Calculated properties

r2SCAN predicts that intermetallic TaCrPt2 [P4/mmm] has a principal EFG component Vzz at the Pt site of -6.49 ×10²¹ V/m² and an asymmetry parameter η of the Pt EFG tensor of 0.14.
r2SCAN predicts that Tb2Cu(SO4)2(OH)4 [P2_1/c] (at 300 K) has a grain-interior phonon thermal conductivity parallel to b at 100 nm grain size of 2.0 W/(m·K) and a single-grain lattice thermal conductivity κl (c axis, 100 nm grain) of 2.1 W/(m·K).
r2SCAN+SOC gives intermetallic Zr3MnRh2 [Cmmm] an orbital moment of Mn for c-axis magnetisation of 0.002 μ_B and an orbital moment μL of Mn for b-axis magnetisation of 0.004 μ_B.
r2SCAN predicts that recoil-free γ-ray resonance absorption by gold-197 in intermetallic TiPd4Au [Cmme] has a nuclear quadrupole splitting of Au of -1.91 mm/s, a principal EFG component Vzz at the Au site of -17.2 ×10²¹ V/m² and an asymmetry parameter η of the Au EFG tensor of 0.55.
r2SCAN+rVV10 gives a-Se85Sb15 a mean coordination of 2.169 and a formation energy per atom of -0.011 eV/atom.
r2SCAN+rVV10 predicts that the 151Eu Mössbauer spectrum of RbEu2Cl6 [P-31m] has a δIS (Eu, rel. to EuF3) of -6.0 mm/s.
r2SCAN+rVV10 predicts that NaBa3N [P63/mmc] has a cell volume per atom of 43 A^3/atom.
r2SCAN gives intermetallic Zr2Mn [P-3m1] a TN of 927 K, a mean-field transition temperature TMF of 1090 K, a θCW of -114 K, a total magnon bandwidth W_mag of 195 meV and a max. magnon speed of 61 km s⁻¹.
r2SCAN predicts that GaPSeS3 [P1] has an rms vibrational amplitude of gallium along a single axis at T = 0 K of 0.045 Å, an rms vibrational amplitude of phosphorus along a single axis at T = 0 K of 0.047 Å, an rms vibrational amplitude of selenium along a single axis at T = 0 K of 0.047 Å and an rms vibrational amplitude of sulfur along a single axis at T = 0 K of 0.056 Å.
r2SCAN+SOC predicts that intermetallic Cr2Rh3Ir3 [Pmmm] has a MAE/V of 1.72 MJ/m³.
r2SCAN with HSE06 band edges gives interstitial nitrogen in barium hydride nitride (Ba2NH) [R-3m] (in the growth that favours it most) (remark: further charges may be stable) a formation energy in the +3 charge state with the Fermi level at the valence band maximum of -1.28 eV, a formation energy in the +2 charge state with the Fermi level at the valence band maximum of -1.01 eV, a formation energy in the +1 charge state with the Fermi level at the valence band maximum of -0.54 eV, a formation energy in the 0 charge state with the Fermi level at the valence band maximum of 0.49 eV and a formation energy in the -1 charge state with the Fermi level at the valence band maximum of 1.50 eV.
r2SCAN+SOC gives intermetallic La3Co2Sn7 [Cmmm] a MAE/V of 0.065 MJ/m³ and a magnetocrystalline energy of 0.060 meV per magnetic atom.
r2SCAN+rVV10 shifted to the HSE06 gap predicts that Ba2N2Te [C2/c] has a direct contribution to the absorption coefficient at 589 nm of 27 per μm.
r2SCAN predicts that Ir2FeAl [P4/mmm] has a principal EFG component Vzz at the Ir site of -5.19 ×10²¹ V/m², an asymmetry parameter η of the Ir EFG tensor of 0.52, an Ir NQCC (absolute value) of 102 MHz and an Ir NQR frequency ν_NQR (highest line) of 53.4 MHz.
r2SCAN predicts that an aluminum–carbon defect pair (Al_Si–C_O) in quartz (silicon(IV) oxide) [P3_221] (remark: Al_Si–C_O(0) is lower with its parts further apart; Al_Si–C_O(-1) is lower with its parts further apart) has a (0/1-) acceptor level above the valence band of 2.62 eV.
r2SCAN+U predicts that CoP2O7 [P-1] has an occupied Co 3d band centre relative to the VBM of -3.75 eV, an occupied P 3p band centre relative to the VBM of -5.47 eV and an occupied O 2p band centre relative to the VBM of -3.05 eV.
r2SCAN+SOC gives intermetallic Ti5Fe4Ni [P4/mmm] a MAE/V of -0.070 MJ/m³ and a magnetocrystalline energy of -0.014 meV per magnetic atom.
r2SCAN gives Ba2TaO4 (barium tantalum oxide) [I4/mmm] an optical reflectivity R at 633 nm of 12 % and an optical reflectivity R at 650 nm of 18 %.
r2SCAN+SOC gives Ca3TeS2 [P-3m1] an intrinsic charge-carrier density (ni, 600 K) of 1.5e+14 cm^-3.
r2SCAN+SOC predicts that intermetallic Fe4CoAl [P4/mmm] has an orbital moment of Al for c-axis magnetisation of -0.002 μ_B and an Al orbital moment for magnetization along the a axis of -0.002 μ_B.
HSE06 gives a nickel interstitial in a-La40O60 (remark: this method missed its lab check; a learned potential made the glass; often inside a band) a standard deviation of the site distribution of vertical levels for the +2 to +3 transition, referenced to the valence band top of 0.19 eV.
r2SCAN gives Ba4Mg(CN2)4F2 [P2_1/c] (at 300 K) a Γ_4ph as a percentage of Γ_total for heat-carrying phonons of 7 and a coherences' conductivity κC as a percentage of total lattice thermal conductivity of 26.
HSE06+SOC predicts that BiTeSe3 [P2_1/m] has a thermoelectric power of the undoped crystal at 300 K of 1 uV/K, a thermoelectric power of the undoped crystal at 600 K of 1 uV/K and a thermoelectric power of the undoped crystal at 900 K of -2 uV/K.
r2SCAN predicts that recoil-free γ-ray resonance absorption by gold-197 in LiAuS (lithium gold sulfide) [Fddd] has a nuclear quadrupole splitting of Au of -5.20 mm/s, a principal EFG component Vzz at the Au site of -48.5 ×10²¹ V/m² and an asymmetry parameter η of the Au EFG tensor of 0.26.